First-principles data

Formula; System; Functional; Remark; Calculated mean energy of the majority-spin Tl p level in the gap (above the valence band edge) [eV]; Calculated bottom of the majority-spin Tl p level in the gap (above the valence band edge) [eV]; Calculated top of the majority-spin Tl p level in the gap (above the valence band edge) [eV]; Filling of the majority-spin Tl p level in the gap [%]; Share on Tl of the majority-spin Tl p level in the gap [%]
Tl-substituted 4H-SiC (P63mc, dopant concentration 7.6×10²⁰ cm⁻³, 1.56% of C positions); neutral impurity under periodic boundary conditions, hexagonal-layer site surrounded by 4 Si, site-symmetry group 3m, cell held at the undoped r2SCAN lattice, without spin-orbit coupling; r²SCAN; "not checked against measurements; another form is close in energy, and other methods may prefer it"; 1.33; 1.13; 1.63; 100; 31